| crystal | case | theory | remark | vertical ionization energy [eV] | first adiabatic ionization energy [eV] | vertical electron affinity (VEA) [eV] | EA_ad [eV] | anion vertical detachment energy [eV] |
|---|---|---|---|---|---|---|---|---|
| gaseous Ta(NtBu)(NMe2) | name: (tert-butylimido)(dimethylamido)tantalum | PBE0-D3(BJ)//ωB97X-D3(BJ) | not checked against measurements | 5.96 | 5.87 | 0.40 | 0.58 | 1.05 |